amorphous HfO2 with 6.7 OH per nm², band of the O-H stretch of OH bonded to two Hf (one mode per cell) at the reacting site before the step O-H* + SiMe3(NMe2) → O-SiMe3* + HNMe2, 1.2 nm² cell by rev-vdW-DF2 (remark: such values missed their lab check in r2SCAN+rVV10; one small patch, and a learned potential made the glass) → harmonic wavenumber 3724 cm-1
hydroxylated α-cristobalite SiO2(101) (single silanols, 4.9 OH/nm²), band of the rock of CH3 bonded to Si (the 3rd highest in wavenumber of 3 such; one mode per cell) at the reacting site before the step O-SiMe3* + ZnEt2 → O-ZnEt* + SiMe3Et (earlier: SiMe3(NMe2) binds at O-H and loses NMe2 as HNMe2), cell area 1.6 nm² by rev-vdW-DF2 (remark: such values missed their lab check in r2SCAN+rVV10; less sure, as it couples to atoms that were held) → harmonic wavenumber 659 cm-1
β-Si3N4(0001) with 6.0 NH2 and 6.0 NH per nm², band of the rock of NH2 bonded to Si (6 modes per cell) at the reacting site before the step N-H* + HfBr4 → N-HfBr3* + HBr, 1.5 nm² cell by rev-vdW-DF2 (remark: such values missed their lab check in r2SCAN+rVV10) → harmonic wavenumber (intensity-weighted mean) 869 cm-1
hydroxylated hexagonal La2O3(0001), with 10.0 OH per nm², band of the antisymmetric La-O stretch of O bonded to Hf and three La (one mode per cell) at the reacting site after the step O-HfCl3* + H2O → O-HfCl2(OH)* + HCl (earlier: HfCl4 binds at O-H and loses Cl as HCl), 1.2 nm² cell by PBEsol (remark: such values missed their lab check in r2SCAN+rVV10; one of several forms of this termination; the product may have lower forms; less sure, as it couples to atoms that were held) → harmonic wavenumber 415 cm-1
diamond-cubic Ge (Fd-3m), C on Ge's site next to S on Ge's site, at the measured lattice, charge +1, C3v symmetry, local vibrational mode: the highest of 2, 2-fold degenerate by RPBE → harmonic wavenumber (64-site cell, one k-point) 651 cm-1
α-aluminum(III) oxide (R-3c), complex formed by Al-site Ga and O-site N, charge +4, C1 symmetry, local vibrational mode: the highest of 2 by PBEsol at r2SCAN's lattice (remark: its lab check passed, but had no case like this) → harmonic wavenumber 1010 cm-1
clean (111) surface of iridium, band of the C-C stretch of CH3 bonded to C (mixed with the antisymmetric deformation of CH3 bonded to C; one mode per cell) at the reacting site after the step Pt(MeCp)Me3 → Pt(MeCp)Me2* + Me*, cell area 1.0 nm² by r2SCAN+rVV10 (remark: such values missed their lab check in r2SCAN+rVV10; other bonds also changed, which the equation doesn't show; the product may have lower forms) → harmonic wavenumber 1471 cm-1, harmonic wavenumber with D in place of H 1422 cm-1
Ru(0001) surface with a (2×2) overlayer of O in hcp hollows at 0.25 ML coverage, band of the Ru-C stretch of CH3 bonded to Ru (one mode per cell) at the reacting site after the step Pt(MeCp)Me3 → Pt(MeCp)Me2* + Me*, cell area 1.0 nm² by r2SCAN+rVV10 (remark: such values missed their lab check in r2SCAN+rVV10; the product may have lower forms) → harmonic wavenumber 471 cm-1, harmonic wavenumber with D in place of H 436 cm-1
4H-SiC (P63mc), C on Si's site next to N on C's site, 4H polytype, charge 0, Cs symmetry, local vibrational mode: the highest of 3, mostly of atoms other than the defect's C and N, in a phonon gap by r2SCAN (remark: its lab check passed, but had no case like this) → harmonic wavenumber 717 cm-1
wurtzite ZnO (P63mc), In on Zn's site next to Na on Zn's site, charge 0, Cs symmetry, local vibrational mode: the only one, in a phonon gap by HSE06 at r2SCAN's lattice (remark: its lab check passed, but had no case like this) → harmonic wavenumber 286 cm-1
bare Al(111), band of the antisymmetric N-C stretch of CH3 bonded to N (mixed with the rock of CH3 bonded to N; the lower in wavenumber of 2 such; one mode per cell) at the reacting site after the step SiMe3* → SiMe2* + Me* (earlier: SiMe3(NMe2) dissociates at its bond to NMe2), 1.1 nm² cell by r2SCAN+rVV10 (remark: such values missed their lab check in r2SCAN+rVV10; the product may have lower forms) → harmonic wavenumber 1037 cm-1, harmonic wavenumber with D in place of H 815 cm-1
clean (110) surface of molybdenum, band of the rock of NH2 bonded to two Mo (mixed with the twist of NH2 bonded to two Mo; 2 modes per cell) at the reacting site after the step N2H4 → NH2* + NH2* (N2H4 dissociates at its N-N bond), cell area 1.1 nm² by r2SCAN+rVV10 (remark: such values missed their lab check in r2SCAN+rVV10; the product may have lower forms) → harmonic wavenumber (intensity-weighted mean) 620 cm-1, harmonic wavenumber with D in place of H 459 cm-1
bare Si(001)-2×1, band of the antisymmetric stretch of H bonded to Si and Sn (one mode per cell) at the reacting site after the step SnH4(g) → SnH3* + H* (at neighbouring atoms of two dimers in one row (bare Si and bare Ge)), cell area 2.4 nm² by rev-vdW-DF2 (remark: the product may have lower forms) → harmonic wavenumber 1341 cm-1
GaN(10-10) passivated with one NH2 group on every outermost Ga and one H atom on every outermost N, band of the antisymmetric Si-C stretch of CH3 bonded to Si (mixed with the rock of CH3 bonded to Si; 2 modes per cell) at the reacting site after the step N-H* + SiMe3(NMe2) → N-SiMe3* + HNMe2, cell area 1.0 nm² by rev-vdW-DF2 (remark: the product may have lower forms) → harmonic wavenumber (intensity-weighted mean) 668 cm-1
carbon (C) (Fd-3m), complex formed by a substitutional As impurity and a C interstitial, charge -1, Cs symmetry, local vibrational mode: the 2nd highest of 5 found about its light atoms by HSE06 at r2SCAN's lattice (remark: the defect has a further local mode, which wasn't calculated) → harmonic wavenumber 1679 cm-1
zinc-blende GaAs (F-43m), B on Ga's site next to Cu on Ga's site, charge -1, Cs symmetry, local vibrational mode: the 3rd highest of 3 by RPBE at r2SCAN's lattice → harmonic wavenumber (64-site cell, one k-point) 484 cm-1
antiferrodistortive strontium titanium trioxide, complex formed by a Sr-site vacancy and H in an interstitial position, charge -1, Cs symmetry, local vibrational mode: the highest of 2, mainly a stretch of O-H by r2SCAN (remark: the perfect host has unstable modes in r2SCAN) → harmonic wavenumber 3717 cm-1, harmonic wavenumber (D in place of the defect's H) 2704 cm-1, harmonic wavenumber (¹⁸O in place of ¹⁶O at an O 0.97 Å from the defect's H) 3705 cm-1
zinc-blende SiGe (F-43m), C on Si's site next to interstitial H, an ordered alloy, charge 0, C3v symmetry, local vibrational mode: the 2nd highest of 4, a bend or wag of H across its bond to C, 2-fold degenerate by HSE06 at r2SCAN's lattice → harmonic wavenumber (64-site cell, one k-point) 947 cm-1
AlN(10-10) passivated with one NH2 group on every outermost Al and one H atom on every outermost N, band of the Al-N stretch of NH2 bonded to Al (mixed with the motion of the slab's own bonds; 5 modes per cell) at the reacting site before the step N-H* + N-Hf(NH2)3* → (N)2Hf(NH2)2* + NH3 (earlier: HfCl4 binds at N-H and loses Cl as HCl, then NH3 replaces the grafted group's Cl with NH2, releasing HCl (three times)), cell area 0.9 nm² by rev-vdW-DF2 → harmonic wavenumber (intensity-weighted mean) 735 cm-1